Calculated properties

crystal & system & theory & remark & result \\
\hline
amorphous In2O3 & O atom (bonded to 3 In; 3.09 Å from the defect) at an O vacancy (charge 0; the missing O was bonded to 3 In; nearest metals In at 1.9 Å, In at 2.4 Å, In at 3.1 Å, In at 3.7 Å and In at 3.8 Å) & HSE06 on r²SCAN geometries & such values missed their lab check; a learned potential made the glass; the structure isn't a minimum in HSE06; it may ionize in a larger cell; includes a lasting rearrangement of the glass & ¹⁷O C_Q -4.76 MHz \\
amorphous indium-zinc oxide (1:3 In:Zn) & O atom (bonded to 1 In and 3 Zn; 2.74 Å from the defect) at an O vacancy (charge 0; the missing O was bonded to 1 In and 3 Zn; nearest metals Zn at 1.6 Å, Zn at 1.8 Å, In at 1.9 Å, Zn at 3.1 Å and Zn at 3.2 Å) & HSE06 on r²SCAN geometries & such values missed their lab check; a learned potential made the glass; it may ionize in a larger cell & ¹⁷O C_Q -2.03 MHz \\
a-InGaZnO (In:Ga:Zn = 1:3:2) & O atom (bonded to 1 In, 2 Ga and 1 Zn at 1.94 to 2.09 Å), pristine structure from quench run 7 & r2SCAN meta-GGA & such values missed their lab check; a learned potential made the glass & ¹⁷O C_Q 1.69 MHz; asymmetry parameter of the nuclear quadrupole interaction 0.21 \\
amorphous In-Ga-Zn oxide (In:Ga:Zn = 1:2:1) & O atom (bonded to 3 In and 1 Ga; 3.60 Å from the defect) at an O vacancy holding two H (charge +2; as one H on metal and a hydroxyl; the missing O was bonded to 1 In, 2 Ga and 1 Zn; nearest metals Ga at 1.7 Å, Ga at 2.2 Å, In at 2.4 Å, Zn at 2.5 Å and Zn at 3.6 Å) & r2SCAN meta-GGA & such values missed their lab check; a learned potential made the glass & ¹⁷O C_Q -2.72 MHz; asymmetry parameter of the nuclear quadrupole interaction 0.87 \\
a-InGaZnO (In:Ga:Zn = 1:4:1) & O atom (bonded to 4 Ga; 2.84 Å from the defect) at interstitial H (charge -1; as a hydroxyl; nearest metals Ga at 2.6 Å, In at 2.7 Å, In at 2.8 Å, In at 2.9 Å and Zn at 2.9 Å) & LAK on r²SCAN geometries & such values missed their lab check; a learned potential made the glass; metals trap two of the electrons, and in HSE06 such forms are almost never as stable as charge +1; includes a lasting rearrangement of the glass & ¹⁷O C_Q 4.06 MHz \\
amorphous InGaZnO4 (cooled at 3 K/ps) & O atom (bonded to 2 In and 2 Ga; to 1 In and 2 Ga without the defect; 3.53 Å from the defect) at an O vacancy (charge +2; the missing O was bonded to 2 In, 1 Ga and 1 Zn; nearest metals In at 2.0 Å, Zn at 2.1 Å, Ga at 2.3 Å, In at 2.8 Å and In at 2.8 Å) & LAK on r²SCAN geometries & such values missed their lab check; a learned potential made the glass; includes a lasting rearrangement of the glass & ¹⁷O C_Q -2.24 MHz \\
a-InGaZnO (In:Ga:Zn = 1:3:6) & O atom (bonded to 4 Zn; 3.35 Å from the defect) at an O vacancy holding one H (charge +1; as H on metal; the missing O was bonded to 1 Ga and 3 Zn; nearest metals Zn at 1.8 Å, Zn at 1.9 Å, Zn at 2.3 Å, Ga at 2.8 Å and Zn at 3.3 Å) & LAK on r²SCAN geometries & such values missed their lab check; a learned potential made the glass & ¹⁷O C_Q 1.00 MHz \\
amorphous In-Ga-Zn oxide (In:Ga:Zn = 3:1:2) & O atom (bonded to 2 In, 1 Ga and 1 Zn; to 2 In and 1 Ga without the defect; 3.23 Å from the defect) at interstitial H (charge -1; as a hydroxyl; nearest metals Ga at 2.4 Å, In at 2.6 Å, Zn at 2.7 Å, In at 2.7 Å and In at 2.9 Å) & HSE06 on r²SCAN geometries & such values missed their lab check; a learned potential made the glass; metals trap two of the electrons, and in HSE06 such forms are almost never as stable as charge +1; includes a lasting rearrangement of the glass & ¹⁷O C_Q 3.83 MHz \\
amorphous Ga-Zn oxide (Ga:Zn = 2:1) & O atom (of a hydroxyl; neighbours Zn at 1.95 Å (which has 4 O), Zn at 2.04 Å (2 O), Zn at 2.08 Å (5 O); H at 0.995 Å; 0.99 Å from the defect) at interstitial H (charge -1; as a hydroxyl; nearest metals Zn at 2.4 Å, Zn at 2.5 Å, Zn at 2.6 Å, Zn at 2.8 Å and Ga at 2.8 Å) & HSE06 on r²SCAN geometries & such values missed their lab check; a learned potential made the glass; metals trap two of the electrons, and in HSE06 such forms are almost never as stable as charge +1; includes a lasting rearrangement of the glass & ¹⁷O C_Q -4.33 MHz; asymmetry parameter of the nuclear quadrupole interaction 0.17 \\
amorphous In-Zn oxide (In:Zn = 1:2) & O atom (bonded to 1 In and 3 Zn; 3.21 Å from the defect) at an O vacancy holding one H (charge +1; as H on metal; the missing O was bonded to 1 In and 2 Zn; nearest metals Zn at 1.9 Å, In at 2.0 Å, Zn at 2.0 Å, In at 3.2 Å and Zn at 3.3 Å) & r2SCAN meta-GGA & such values missed their lab check; a learned potential made the glass & ¹⁷O C_Q -2.49 MHz; asymmetry parameter of the nuclear quadrupole interaction 0.17 \\
amorphous-phase Ga2O3 & O atom (bonded to 3 Ga; 2.65 Å from the defect) at an O vacancy (charge 0; the missing O was bonded to 3 Ga; nearest metals Ga at 1.5 Å, Ga at 1.6 Å, Ga at 2.5 Å, Ga at 3.3 Å and Ga at 3.3 Å) & r2SCAN meta-GGA & such values missed their lab check; a learned potential made the glass; the sign means little, as η is near 1 & ¹⁷O C_Q -4.83 MHz; asymmetry parameter of the nuclear quadrupole interaction 0.99 \\
a-InGaZnO (In:Ga:Zn = 2:1:1) & O atom (bonded to 2 In, 1 Ga and 1 Zn; 3.57 Å from the defect) at an O vacancy holding two H (charge 0; as two H on metals; the missing O was bonded to 1 In, 1 Ga and 2 Zn; nearest metals In at 1.9 Å, Ga at 2.0 Å, Zn at 2.1 Å, Zn at 2.2 Å and Zn at 3.6 Å) & HSE06 on r²SCAN geometries & such values missed their lab check; a learned potential made the glass; the sign means little, as η is near 1 & ¹⁷O C_Q 0.43 MHz \\
amorphous indium-gallium oxide (1:1 In:Ga) & O atom (bonded to 4 In; 3.21 Å from the defect) at interstitial H (charge -1; as H on metal; nearest metals Ga at 1.7 Å, Ga at 2.2 Å, In at 2.3 Å, In at 2.9 Å and Ga at 3.1 Å) & HSE06 on r²SCAN geometries & such values missed their lab check; a learned potential made the glass; usually not the lowest form at this charge; includes a lasting rearrangement of the glass & ¹⁷O C_Q 1.49 MHz \\
amorphous indium-gallium oxide (3:1 In:Ga) & O atom (bonded to 4 In; 3.04 Å from the defect) at an O vacancy holding two H (charge +2; as one H on metal and a hydroxyl; the missing O was bonded to 3 In; nearest metals In at 1.8 Å, In at 2.2 Å, In at 2.3 Å, In at 3.7 Å and In at 3.7 Å) & HSE06 on r²SCAN geometries & such values missed their lab check; a learned potential made the glass & ¹⁷O C_Q 0.27 MHz \\
amorphous In-Ga-Zn oxide (In:Ga:Zn = 5:1:3) & O atom (bonded to 1 In, 1 Ga and 2 Zn; 3.95 Å from the defect) at an O vacancy holding two H (charge +2; as one H on metal and a hydroxyl; the missing O was bonded to 2 In and 1 Zn; nearest metals In at 2.0 Å, In at 2.1 Å, Zn at 2.3 Å, In at 3.2 Å and Zn at 3.3 Å) & r2SCAN meta-GGA & such values missed their lab check; a learned potential made the glass & ¹⁷O C_Q -2.66 MHz; asymmetry parameter of the nuclear quadrupole interaction 0.50 \\
amorphous indium-gallium oxide (1:2 In:Ga) & O atom (bonded to 3 Ga; 3.52 Å from the defect) at an O vacancy holding two H (charge +2; as one H on metal and a hydroxyl; the missing O was bonded to 4 Ga; nearest metals Ga at 1.8 Å, Ga at 2.0 Å, Ga at 2.2 Å, Ga at 2.2 Å and Ga at 3.3 Å) & LAK on r²SCAN geometries & such values missed their lab check; a learned potential made the glass & ¹⁷O C_Q 6.49 MHz \\